compound & system & method & remark & q for E_VBM ≤ E_F ≤ E_CBM in a-InGaZnO4 [e] \\
\hline
V_O with 2 added F near the a-SiO2/a-InGaZnO4 interface & in the amorphous InGaZnO4, 1.3 Å away from interface 1 & r2SCAN meta-GGA & one site in one model; shallow levels aren't counted & 0.00 \\
V_O with 2 added H near the a-Al2O3/a-InGaZnO4 interface & in the amorphous InGaZnO4, 6.4 Å away from interface 1 & r2SCAN meta-GGA & one site in one model; shallow levels aren't counted; the passivant doesn't stay bonded at the defect; its depth differs with its charge & 4 \\